Calculated properties

Compound	Space group	System	Method	Remark	Result
clean α-Al$_{2}$O$_{3}$(0001)	-	surface Al atom (bonded to 3 O, and to Se of the adsorbate; 0.3 Å above the adsorbate-free surface's top heavy atom) beside intact adsorbed H2Se, at a coverage of 0.73/nm²	PBEsol ΔSCF on r2SCAN+rVV10 geometries	its lab check passed, but had no case like this; at best metastable, as a reacted form is lower	ΔE$_{B}$(Al 2p3/2) relative to the substrate line -0.06 eV
2H-WS$_{2}$	P6$_{3}$/mmc	C incorporated on the S sublattice (C$_{\mathrm{S}}$), spin state with total moment 0 μB for defect charge 0 and 1 μB for defect charge -1	r2SCAN + one-dimensional multiphonon theory with HSE06 coupling	other routes probably dominate; such values missed their lab check badly, and real capture can be far faster	hole-capture cross section of the -1 charge state at 300 K, direct multiphonon process 7.9e-16 cm²
adsorbate-free Ni(111) surface	-	ordered monolayer of C6H6O (R-OH → RO* + ½ H2, R = phenyl), grafting density 3.21 molecules/nm², 1 per simulation cell	rev-vdW-DF2	not checked against measurements	reaction energy per molecule relative to the uncoated surface and gas-phase molecules (negative = favorable) -0.82 eV; energy change per unit area on reaction of the gas with the uncoated surface (negative if energy is released) -2.6 eV/nm²; work function of the unfunctionalized surface 5.36 eV
a-In–Ga–Zn–O with cation ratio In:Ga:Zn = 10:1:1	-	10 O atoms (those within 4 Å of the defect) at an O vacancy holding one H (charge +1; as H on metal; the missing O was bonded to 4 In; nearest metals In at 2.1 Å, In at 2.1 Å, In at 2.5 Å, In at 2.9 Å and Zn at 3.7 Å)	r2SCAN	not checked against measurements; a learned potential made the glass; without the cell's charged background, about 0.2 eV higher per unit of positive charge	average initial-state O 1s BE shift vs. the same atoms in the defect-free cell 0.15 eV
wurtzite AlN	P6$_{3}$mc	Mo incorporated on the Al sublattice (Mo$_{\mathrm{Al}}$), charge +2, spin 1/2, about Cs symmetry, nucleus: N with 1 Mo at 1.95 Å and 3 Al at 1.96 Å, 1.95 Å from the atom with the most spin	PBEsol on HSE06 geometries	-	a$_{iso}$(¹⁴N) -2.24 MHz; nitrogen-14 anisotropic hyperfine parameter (A∥ − a)/2 3.15 MHz; ¹⁴N nuclear quadrupole coupling constant -0.71 MHz; atomic spin population (Voronoi partitioning) 0.062 electrons
H/Si(100)-(2×1) with H-Si-Si-H dimers	-	etch step (*Si)2(*SiH)Si• + HBr(g) → (*Si)2(*SiH)SiBr + H(g) (the dangling bond taking Br from HBr), supercell cross-section 1.18 nm²	transition-state theory on HSE06-D3(BJ)//r2SCAN+rVV10 with a ωB97M-V cluster correction	r2SCAN+rVV10 missed its lab check on barriers; semilocal DFT tends to lower or remove radicals' barriers	decadic logarithm of the barrier-crossing frequency per vacant site in s⁻¹ from the gas at 1 Torr and 25 °C -2.6; decadic logarithm of the barrier-crossing frequency per vacant site in s⁻¹ from the gas at 1 Torr and 250 °C 0.3; decadic logarithm of the barrier-crossing frequency per vacant site in s⁻¹ from the gas at 1 Torr and 600 °C 2.0; log10 k (k in s⁻¹, reaction from the adsorbed state, 25 °C) 4.3; log10 k (k in s⁻¹, reaction from the adsorbed state, 250 °C) 8.4
2H-MoS$_{2}$	-	N–W complex (N$_{\mathrm{S}}$–W$_{\mathrm{Mo}}$), 2H polytype, at the measured lattice, charge -1, Cs symmetry, local vibrational mode: the highest of 4	r2SCAN	-	harmonic ¹⁴N → ¹⁵N isotope shift for the defect N atom -18.4 cm-1
unsupported (001) nanosheet comprising 6 cationic layers of orthorhombic Pca21-ZrO$_{2}$	-	1×2 slab, polar direction c, coverage of 2 OH⁻ (positive face) and 2 H⁺ (negative face) per 53 Å² cell, 1 substitutional Ce per cell on the Zr sublattice in the negative face's first cation plane	r2SCAN+rVV10	not checked against measurements; sensitive to the arrangement of H; the k-mesh can miss a band edge	ionization energy I at the face with positive polarization charge 6.70 eV; ionization potential (IP) of the negative polar face 6.35 eV; E$_{vac}$ − E$_{CBM}$ at the positive polar face 4.65 eV; depth of the conduction band minimum below the vacuum level of the negative polar face 4.31 eV; calculated band gap (counting any surface states) 2.05 eV
rock salt MgO	-	B–N complex (B$_{\mathrm{Mg}}$–N$_{\mathrm{O}}$), charge +1, spin 1/2, about Cs symmetry, nucleus: Mg with 5 O at 1.99 to 2.18 Å, 1 N at 2.23 Å and 1 B at 2.46 Å, 2.23 Å from the atom with the most spin, mean of 2 alike	HSE06	this charge is never the stable one; the isotropic part lacks core polarization	A$_{iso}$(²⁵Mg) 0.96 MHz; b(²⁵Mg) = (A∥ − a)/2 -0.79 MHz
reaction Ir(CH2CHCHCH2)(Cp)* → Ir(CH2CHCHCH2)* + (Cp)* on Ir(111) precovered with 7.4 O per nm²	-	cell cross-section 1.61 nm^2	rev-vdW-DF2	this method missed its lab check on clean surfaces' barriers; DFT didn't follow the whole path	activation barrier relative to the adsorbed reactant 1.23 eV
the gas-phase oxidative addition Ni(CO)3 + PH3 → NiH(PH2)(CO)3	-	-	ωB97X-D3(BJ)	a species has a lower, rearranged form	Ni Hirshfeld charge (product) -0.04 e
gaseous BiH2	-	name: bismuth dihydride	binary-encounter-Bethe (BEB) theory on G0W0 levels//ωB97X-D3(BJ)	not checked against measurements	electron-impact TICS at 70 eV 6.06 Å²; electron-impact TICS at 100 eV 5.41 Å²; electron-impact TICS at 200 eV 3.80 Å²; electron-impact TICS at 500 eV 2.03 Å²; electron-impact TICS at 1000 eV 1.19 Å²